DFT results

| Compound | Symmetry | Functional | E$_{f}$ [eV/atom] |
|---|---|---|---|
| tetragonal NbZrO$_{4}$ | P$\bar{4}$m2 | PBEsol | -2.99 |